r²SCAN+rVV10 with HSE06 band edges gives a BaF2(111)/CaCrO4(100) junction a valence offset (film less substrate) of -0.699 eV and a conduction offset (film less substrate) of 4.58 eV.
r²SCAN+rVV10 predicts that the W(111)/1L GaTe junction (remark: the sheet didn't stay whole) has a unrelaxed work of separation of 2.94 J/m², a spacing of 1.84 Å, a work function of the contact of 4.23 eV and a change of vacuum level on adding the sheet of 0.376 eV.
DFT (r2SCAN) gives zinc-blende ZnS (face: (1 0 0)) a surface energy of the lowest termination of (100) of 0.79 J/m².
r²SCAN+rVV10 predicts that KMgF3(100)/Cu2WS4(001) has a work of separation of 0.295 J/m², a shortest distance across of 2.92 Å and an interface dipole of 0.471 eV.
r²SCAN+rVV10 with HSE06 band edges gives MoSi2(001) deposited on MgAl2O4(110) (remark: this method failed a lab check: a barrier's change between two metals on one substrate) an electron barrier of 2.96 eV and a hole barrier of 4.31 eV.
r²SCAN+rVV10 gives MgBr2(0001)/CdTe(100), coincidence cell 2 a work of separation of 0.180 J/m², a shortest distance across of 3.39 Å and an interface dipole of -0.299 eV.
r²SCAN+rVV10 with HSE06 band edges gives In(001) deposited on ZnF2(100) (remark: this method failed a lab check: a barrier's change between two metals on one substrate) an electron barrier of 0.730 eV and a hole barrier of 5.42 eV.
r²SCAN+rVV10 with HSE06 band edges predicts that LaPd3(111) deposited on hexagonal BN(0001) (remark: this method failed a lab check: a barrier's change between two metals on one substrate) has an electron barrier of 1.61 eV and a hole barrier of 3.91 eV.
DFT (PBEsol) predicts that hexagonal BeHf3Sc3Ge2 (P-62m) has a formation energy of -0.4 eV/atom.
r²SCAN+rVV10 gives TiAl3(101)/InN(0001)A a shortest distance across of 1.79 Å and an interface dipole of -0.287 eV.
r²SCAN+rVV10 with HSE06 band edges predicts that a SrIn2P2(0001)/LuVO4(100) junction has a valence offset (film less substrate) of 3.16 eV and a conduction offset (film less substrate) of -0.264 eV.
r²SCAN+rVV10 predicts that VN(100)/Cu(100), coincidence cell 2 has a work of separation of 1.78 J/m², a shortest distance across of 2.05 Å and a contact potential of -0.761 eV.
r²SCAN+rVV10 with HSE06 band edges predicts that a MgO(100)/B6As(10-11) junction has a valence offset (film less substrate) of 0.575 eV and a conduction offset (film less substrate) of 3.88 eV.
DFT (r2SCAN) gives Sc6In2B (Fm-3m) (partner: GaN(10-10), face: (3 1 1)) a work of adhesion to GaN(10−10) by r2SCAN of 2.72 J/m².
HSE06+SOC gives the AlAs/GaAs1−xSbx (x = 0.4375) heterojunction, coherently strained to (001)-oriented GaAs an electron barrier from the first layer into the second of 0.0895 eV, a hole barrier from the first layer into the second of -1.20 eV, a calculated first layer's gap of 1.97 eV and a calculated second layer's gap of 0.866 eV.
r²SCAN+rVV10 gives LiF(100)/Bi2O2Se(112) a work of separation of 0.307 J/m², a shortest distance across of 2.66 Å and an interface dipole of -0.419 eV.